Simulation summary

According to LAK on r2SCAN geometries, an O atom (bonded to 1 In and 3 Zn; 2.59 Å from the defect) at interstitial H (charge -1; as a hydroxyl; nearest metals Zn at 2.4 Å, In at 2.4 Å, Zn at 2.4 Å, In at 2.5 Å and Zn at 2.9 Å) in a-InGaZnO (In:Ga:Zn = 5:1:6) (remark: such values missed their lab check; a learned potential made the glass; the structure isn't a minimum in HSE06; it may ionize in a larger cell; metals trap two of the electrons, and in HSE06 such forms are almost never as stable as charge +1) has a ¹⁷O QCC (C_Q) of -1.55 MHz.
According to PBEsol on HSE06 geometries, Li on Ga's site next to S on O's site in beta-Ga2O3 (space group C2/m) (charge +1, spin 1/2, on the Ga site with 4 O at a mean 1.84 Å and the O site with 3 Ga at a mean 1.91 Å, about C1 symmetry, nucleus: S with 1 O at 1.59 Å, 1 Ga at 2.38 Å and 1 Li at 2.47 Å, part of the defect and with the most spin) (remark: this charge is never the stable one) has a quadrupole coupling constant (QCC) eQV_zz/h for sulfur-33 of 41.9 MHz and a ∫(ρ↑ − ρ↓) dV over the atom's Voronoi cell of 0.575 electrons.
At the r2SCAN with semicore states level, a Zn atom (bonded to 4 O at 1.93 to 2.00 Å) in amorphous In-Ga-Zn oxide (In:Ga:Zn = 2:1:2) (defect-free, quenched sample 6) (remark: such values missed their lab check; a learned potential made the glass) shows a ⁶⁷Zn quadrupolar coupling constant C_Q of 10.9 MHz.
According to RPBE at r2SCAN's lattice, beryllium at the zirconium position in monoclinic ZrO2 (charge state -2, C1 symmetry) has a mean separation of the defect's beryllium atom from 3 neighbouring oxygen atoms of 1.559 Å.